According to MS1, the neutral V$_{Au}$ defect in PtAuBi$_2$ (R$\bar{3}$m, rhombohedral) (28-atom cell, chemical potentials of the pure elements) (remark: doubtful: it includes the strain energy of another functional's geometry) has an E$_{form}$ of -0.11 eV.
According to r²SCAN, the neutral V$_{O}$ defect (site 3 of 3) in Sr$_2$AlBiO$_6$ (P2$_1$/c, monoclinic) (40-atom cell, chemical potentials of the pure elements) has an E$_{form}$ of 2.12 eV.
According to PBEsol, the neutral Se$_{i}$ defect in Pb$_8$S$_5$Se$_3$ (P$\bar{1}$, triclinic) (32-atom cell, chemical potentials of the pure elements) has an E$_{form}$ of 1.73 eV.
At the PBEsol level, the neutral O$_{i}$ defect in YPd$_7$Si$_2$ (I4/mmm, tetragonal) (30-atom cell, chemical potentials of the pure elements) shows an E$_{form}$ of 0.27 eV.
According to r²SCAN, the neutral V$_{P}$ defect in GaB$_4$P$_4$Sb (I$\bar{4}$, tetragonal) (30-atom cell, chemical potentials of the pure elements) has an E$_{form}$ of 4.60 eV.
According to PBEsol, a neutral Mg vacancy (site 1 of 3) in Mg7Sb (P-6m2) (48-atom cell, Mg-rich) (remark: doubtful) has an E$_{form}$ of 0.90 eV.
At the r²SCAN level, the neutral V$_{Bi}$ defect (site 1 of 3) in Bi$_5$S$_7$ (C2/m, monoclinic) (Bi-rich environment, 36 atoms per supercell) shows an E$_{form}$ of -1.25 eV.
According to WC, the neutral V$_{Si}$ defect in Ni$_3$ZnSi$_2$ (P6/mmm, hexagonal) (36-atom cell, chemical potentials of the pure elements) (remark: doubtful: it includes the strain energy of another functional's geometry) has an E$_{form}$ of 3.09 eV.
According to MS-PBEl, a neutral vanadium-on-Ag antisite (site 1 of 2) in VPd$_{12}$Ag$_3$ (P4/mmm, tetragonal) (32-atom cell, chemical potentials of the pure elements) (remark: doubtful: it includes the strain energy of another functional's geometry) has an E$_{form}$ of -1.28 eV.
At the rVV10 level, the neutral Br$_{Te}$ defect in CoTeBr (Pmmn, orthorhombic) (24-atom cell, chemical potentials of the pure elements) shows an E$_{form}$ of -0.21 eV.
According to HSE06, a neutral Ag vacancy in Ca3Ag2Zn (Cmmm) (24-atom cell, from the pure elements) (remark: doubtful: it includes the strain energy of another functional's geometry) has an E$_{form}$ of 0.70 eV.
According to HSE06, the neutral Ge$_{In}$ defect (5-fold site) in In$_3$GeO$_6$ (Cmc2$_1$, orthorhombic) (40-atom cell, chemical potentials of the pure elements) (remark: doubtful: it includes the strain energy of another functional's geometry) has an E$_{form}$ of 0.46 eV.
At the PBEsol level, the neutral In$_{Ba}$ defect in BaZnIn$_3$ (I4mm, tetragonal) (25-atom cell, chemical potentials of the pure elements) shows an E$_{form}$ of 2.70 eV.
According to PBEsol, the neutral B$_{i}$ defect in ZrCoCu$_2$ (I4/mmm, tetragonal) (36-atom cell, chemical potentials of the pure elements) has an E$_{form}$ of 0.58 eV.
At the r²SCAN level, a neutral Te vacancy (site 2 of 5) in Mg4CdTe5 (R3m) (30-atom cell, from the pure elements) shows an E$_{form}$ of 4.16 eV.
According to OFR2, the neutral Y$_{i}$ defect in Mg$_3$Y$_3$CuZnGa (P3, trigonal) (27-atom cell, chemical potentials of the pure elements) (remark: doubtful: it includes the strain energy of another functional's geometry) has an E$_{form}$ of 2.95 eV.